Calculated properties

[DFT-r2SCAN] Pt₂GeSi₂ (P2₁/m, #11): interband ε2 (3 eV) = 13, interband ε2 (5 eV) = 9.6
[DFT-r2SCAN] Sr2Ag4In5 (Immm): mean Bader basin volume (Sr) = 20.1 Å³, mean Bader basin volume (Ag) = 23.5 Å³, mean Bader basin volume (In) = 26.8 Å³
[DFT-r2SCAN] Gd₂Co₂Hg (Cmmm, #65): magnetic moment = 2.54 μB per atom
[r2SCAN+rVV10] Sr₃Rh₂Pd₂Sb₄ (P3̄m1, #164): calculated band gap = 0.00 eV
[DFT-r2SCAN] Ni₃TiSe₂S₂ (Cmm2, #35): largest spin moment within a sphere = 0.89 μB
[DFT-r2SCAN] Sr₈PdAg₂ (C2/m, #12): volume = 43.7 Å³ per atom
[DFT-r2SCAN] Ba2MgGa (Cmcm): bulk modulus = 23 GPa
[r2SCAN+U] ZnGaCrO₄ (Imma, #74): Curie Weiss temperature = -59 K
[DFT-r2SCAN] Ni14PtSn (Amm2): states at the Fermi level = 0.97 per eV per atom
[DFT-r2SCAN] Cr3CoP4 (Pm): elastic constant (C44) = 70.5 GPa, elastic constant (C55) = 133 GPa, elastic constant (C66) = 120 GPa, elastic constant (C15) = 7.9 GPa, elastic constant (C25) = -9.2 GPa, elastic constant (C35) = -0.2 GPa
[DFT-r2SCAN] PaIrS₄ (Cccm, #66): mean Bader basin volume (Pa) = 18.6 Å³, mean Bader basin volume (Ir) = 16.0 Å³, mean Bader basin volume (S) = 24.9 Å³
[DFT-r2SCAN] Zr₂GaN (R3m, #160): unscreened plasma energy of free electrons = 3.96 eV, least unscreened plasma energy over polarisations = 2.97 eV, lowest plasmon = 15.39 eV, sunlight absorbed by an opaque piece = 46 %, daylight through a 10 nm film = 23 %, width of hyperbolic range = 0.00 eV